{"compound": "cubic CdO2", "space_group": "Pa-3", "method": "HSE06@PBE", "calculated direct gap Eg,dir [eV]": 3.084}
{"compound": "WMo2ReS8", "space_group": "P-6m2", "system": "+1% uniaxial strain along [11-20]", "method": "PBE+D3(BJ)", "lattice parameter c [Å]": 23.95, "mass per unit volume [g/cm³]": 6.559, "nearest-neighbor distance averaged over all atoms [Å]": 2.397, "shortest Re–neighbor distance in the first coordination shell [Å]": 2.390, "longest Re–neighbour distance in the first coordination sphere [Å]": 2.395, "mean strain normal to the load axis [%]": -0.175}
{"compound": "AlB3N3As", "space_group": "P3m1", "method": "PET-OMat-S (machine-learned potential)", "remark": "doubtful: it includes the strain energy of another functional's geometry", "E_f [eV per atom]": -0.72}
{"compound": "Zr4CAs4", "space_group": "I4/mmm", "system": "at 0.5 GPa", "method": "DFT-PBEsol", "calculated band gap [eV]": 0.00}
{"compound": "Al3PAs2", "space_group": "Cmc21, No. 36", "system": "+1.5% uniaxial strain along [010]", "method": "HSE06@PBE", "calculated direct gap Eg,dir [eV]": 2.564}
{"compound": "GeS2", "space_group": "Ibam, No. 72", "method": "rVV10", "hole effective mass mh* harmonically averaged over directions [mₑ]": 1.654}
{"compound": "SnS2", "system": "ultrathin sheet, +3% biaxial strain in its plane", "method": "DFT (LDA)", "valence band maximum below the vacuum level [eV]": 7.10}
{"compound": "ordered Ba0.5Ca0.5TiO3", "space_group": "Amm2, No. 38", "method": "DFT (r2SCAN)", "E_f [eV per atom]": -3.44}
{"compound": "MoCrBi4", "space_group": "C2", "system": "+3% uniaxial strain along [001], other dimensions held", "method": "DFT-PBEsol", "DOS within ~0.4 eV of EF [states/eV per atom]": 0.798, "largest single-site spin moment (m_max) [μB]": 3.208, "E(ε) − E(0) [meV/atom]": 8.420, "stress along the uniaxial loading direction (positive for tension) [GPa]": 3.517}
{"compound": "GaAlNAs", "space_group": "P3m1, No. 156", "system": "-1% biaxial strain in the (0001) plane", "method": "DFT-PBEsol", "remark": "without LO-TO splitting", "highest phonon wavenumber at q = 0 (without LO–TO splitting) [1/cm]": 656}
{"compound": "Li2CdPd", "space_group": "Fm-3m", "method": "DFT-PBEsol", "remark": "without LO-TO splitting", "highest phonon wavenumber at q = 0 (without LO–TO splitting) [1/cm]": 409}
{"compound": "HgIn2Se4", "space_group": "I-4, No. 82", "system": "+1.5% biaxial strain in the (001) plane, other dimensions held", "method": "DFT-PBE", "remark": "without LO-TO splitting", "highest phonon wavenumber at q = 0 (without LO–TO splitting) [1/cm]": 194}